Compound, Symmetry, Case, Method, Conduction-band effective mass [m_0], observed
cubic GaP, -, -1% uniaxial strain along [110], DFT (PBEsol), 0.31, "unstrained GaP (zincblende, F-43m): electron mass 0.35 m_e"
Si2N2O, "Cmc2_1, #36", +1% uniaxial strain along [100], BLYP+D3, 0.53, -
SnGeO4, P-421m, -, DFT (PBE), 0.17, -
InBN2, "Pmma, #51", -, DFT-LDA, 0.21, -
Y5InN6, C2/m, -, DFT-LDA, 0.27, -
LuB3O6, C2, -, DFT (PBE), 0.61, -
ZnCdMgO3, "P3m1, #156", -, revPBE, 0.16, -
Zr2HfSiO8, "Pmm2, #25", -, DFT (PBEsol), 0.40, -
Al4InAs4Sb, "Imm2, #44", "+2.4% uniaxial strain along [100], other dimensions held", DFT-LDA, 0.09, -
AlIn3N4, "Pm, #6", -, rev-vdW-DF2, 0.07, -
LiBiO3, R-3c, on the lattice of LiNbO3, DFT-LDA, 0.55, -
AlYN2, "P-4m2, #115", -, DFT (PBEsol), 0.29, -
alpha-cristobalite SiO2, -, at 6 GPa, DFT (PBEsol), 0.47, "SiO2 (amorphous): electron mass 0.5 m_e (film, tunnelling effective mass, thermally grown thin oxide, Fowler-Nordheim tunnelling)"
ZnCa3F8, "Cmmm, #65", -2.4% biaxial strain in the (100) plane, PBE+U, 0.60, -
CdZnSeTe, "Pmm2, #25", -2% uniaxial strain along [010], PBE+D4, 0.07, -
Mg2KRbF6, "Fm-3m, #225", -, DFT (PBE), 0.50, -